## W(NtBu)2(NMe2)2 adsorbed on fluorinated rutile SnO2(110), with 4.7 terminal F and 4.7 bridging F per nm², coverage 0.58 per nm², intact
r²SCAN+rVV10 results
remark: the gap nearly closes, so it's sensitive to the cell and method
nonlocal vdW term of the adsorption energy: -0.93 eV